Computed values

| Compound | Symmetry | Case | Functional | Remark | Result |
|---|---|---|---|---|---|
| beta-Ga2O3 | - | nearest-neighbor Mg_Ga–Zn_Ga pair, charge 0, spin 1, on the Ga site with 4 O at a mean 1.84 Å and the Ga site with 6 O at a mean 2.00 Å, about C1 symmetry, nucleus: Mg with 6 O at 2.01 to 2.13 Å, part of the defect, 2.07 Å from the atom with the most spin | HSE06 hybrid DFT | the ground state is unsure | ²⁵Mg quadrupolar coupling constant CQ -4.43 MHz; quadrupolar asymmetry parameter ηQ 0.84; Voronoi spin population of the atom -0.004 electrons; local s-channel spin population (PAW-sphere projection) -0.001 electrons; atomic p spin population ρp (PAW sphere) -0.001 electrons |
| alpha-GaN | - | nearest-neighbor P_N–Ga_i pair, net magnetization 0 μB (q = +3), 1 μB (q = +2), metastable geometry for q = +2 | HISS | one charge is never the lowest (negative U); such values missed their lab check | lattice relaxation energy in charge state +3, starting from the relaxed structure of charge state +2 0.80 eV; Huang-Rhys parameter for charge state +3, from the relaxed geometry of charge state +2 20; effective phonon energy at charge +3, +3/+2 configuration coordinate 36 meV; lattice relaxation energy in charge state +2, starting from the relaxed structure of charge state +3 0.71 eV; Huang-Rhys parameter for charge state +2, from the relaxed geometry of charge state +3 18; effective phonon energy at charge +2, +3/+2 configuration coordinate 34 meV |
| C | Fd-3m | Ti_C center, overall spin moment 0 μB when the defect charge is 0, 1 μB when it is -1 | DD-r²SCAN | such values missed their lab check | vertical PL energy, conduction band electron captured by the defect at q = 0 0.56 eV; vertical absorption energy for exciting an electron from the defect at charge -1 to the conduction band 1.41 eV; vertical emission energy for radiative hole capture at charge state -1 4.18 eV; Franck-Condon photoionization energy for hole release from charge 0 5.03 eV |
| Ga-Zn-O in the amorphous phase (Ga:Zn at. ratio 1:5) | - | Zn atom (neighbours O at 1.88, 1.89 and 1.93 Å; nearest metal Zn at 2.64 Å; 2.19 Å from the defect) at an O vacancy (charge +2; the missing O was bonded to 1 Ga and 2 Zn; nearest metals Zn at 2.2 Å, Zn at 2.3 Å, Ga at 2.7 Å, Ga at 3.1 Å and Zn at 3.3 Å) | r2SCAN meta-GGA | such values missed their lab check; a learned potential made the glass; includes a lasting rearrangement of the glass | C_Q (e²qQ/h) of ⁶⁷Zn 52.8 MHz; ηQ 0.04 |
| reaction Rh(hfac)(CO)2(g) + 17/2 H2(g) → Rh(s) + 4 CO(g) + 3 CH4(g) + 6 HF(g) | - | hfac: hexafluoroacetylacetonate | optB88-vdW//rev-vdW-DF2 | this method missed its lab check, putting depositions too far uphill | ΔE_rxn (electronic) -3.05 eV; ΔG_rxn (200 °C, each gas at 1 bar) -5.51 eV; ΔG_rxn (300 °C, each gas at 1 bar) -6.21 eV; ΔG_rxn (400 °C, each gas at 1 bar) -6.88 eV |
| hydroxylated (-111) surface of monoclinic HfO2 (2.3 terminal OH/nm², 2.3 bridging OH/nm², 2.3 H2O/nm²) | - | C atom (bonded to O and 2 C) of intact adsorbed hexafluoroacetylacetone (enol), surface coverage 0.76 nm⁻² | PBEsol ΔSCF on r²SCAN+rVV10 geometries | its lab check passed, but had no case like this; at best metastable, as a reacted form is lower; a bond of the surface opens | C 1s core ionization energy (relative to the vacuum level of the surface with no adsorbate, calibrated using one experimental peak) 291.80 eV |
| amorphous InGaZnO_x (In/Ga/Zn molar ratio 3/2/1) | - | Zn atom (bonded to 4 O; 3.49 Å from the defect) at an O vacancy holding one H (charge -1; as H on metal; the missing O was bonded to 1 In, 1 Ga and 2 Zn; nearest metals Ga at 1.8 Å, Zn at 1.8 Å, In at 2.4 Å, Zn at 2.4 Å and Ga at 2.6 Å) | r2SCAN meta-GGA | such values missed their lab check; a learned potential made the glass; it may ionize in a larger cell; metals trap two of the electrons, and in HSE06 such forms are almost never as stable as charge +1; the sign means little, as η is near 1 | C_Q (e²qQ/h) of ⁶⁷Zn -25.5 MHz; ηQ 0.96 |
| Sb-for-Se substitution in a freestanding 1T-phase SnSe2 monolayer | - | - | rev-vdW-DF2 | depends on the cell's size; a lower bound, as the guest's own compounds aren't counted; not checked against measurements | formation energy of the neutral defect (Sn-rich, Sb from solid Sb) 0.47 eV; formation energy of the neutral defect (Se-rich, Sb from solid Sb) 0.87 eV |